DFT results

| Crystal | Space group | Case | Functional | Remark | Result |
|---|---|---|---|---|---|
| α-SnO | - | oxygen monovacancy (VO), μ<sub>tot</sub>(q = +2) = 0 μB, μ<sub>tot</sub>(q = +1) = 1 μB | HISS | one charge is never the lowest (negative U); from an extrapolated curve; such values missed their lab check | reorganization energy in charge state +1, from the optimized geometry of charge state +2 0.73 eV; Huang–Rhys factor in charge state +1, starting from the geometry of charge state +2 38 |
| zinc-blende GaAs | F-43m | As on Ga's site next to a vacancy of Ga, net spin 0 μB at charge -1 and 1 μB at charge -2 | r²SCAN | such values missed their lab check | reorganization energy in charge state -1, from the optimized geometry of charge state -2 0.14 eV; Huang–Rhys factor in charge state -1, starting from the geometry of charge state -2 8.5; effective vibrational quantum ħΩ at charge -1 along the generalized coordinate Q between charge states -1 and -2 16 meV; reorganization energy in charge state -2, from the optimized geometry of charge state -1 0.14 eV; Huang–Rhys factor in charge state -2, starting from the geometry of charge state -1 8.4; effective vibrational quantum ħΩ at charge -2 along the generalized coordinate Q between charge states -1 and -2 15 meV |
| α-quartz SiO<sub>2</sub> | - | carbon–fluorine complex (CSi–FO), spin magnetic moments of 1 and 0 μB in charge states 0 and -1, respectively, metastable in charge state -1 | HISS | it has rearranged away from the named sites; such values missed their lab check | reorganization energy in charge state 0, from the optimized geometry of charge state -1 2.05 eV; Huang–Rhys factor in charge state 0, starting from the geometry of charge state -1 39; effective vibrational quantum ħΩ at charge 0 along the generalized coordinate Q between charge states 0 and -1 47 meV; reorganization energy in charge state -1, from the optimized geometry of charge state 0 2.01 eV; Huang–Rhys factor in charge state -1, starting from the geometry of charge state 0 34; effective vibrational quantum ħΩ at charge -1 along the generalized coordinate Q between charge states 0 and -1 53 meV |
| ZnO (zinc oxide) | - | nickel atom occupying a zinc lattice site (NiZn), μ<sub>tot</sub>(q = +1) = 3 μB, μ<sub>tot</sub>(q = 0) = 2 μB | DD-r2SCAN | such values missed their lab check | reorganization energy in charge state +1, from the optimized geometry of charge state 0 0.96 eV; Huang–Rhys factor in charge state +1, starting from the geometry of charge state 0 17; effective vibrational quantum ħΩ at charge +1 along the generalized coordinate Q between charge states +1 and 0 54 meV; reorganization energy in charge state 0, from the optimized geometry of charge state +1 1.01 eV; Huang–Rhys factor in charge state 0, starting from the geometry of charge state +1 19; effective vibrational quantum ħΩ at charge 0 along the generalized coordinate Q between charge states +1 and 0 50 meV |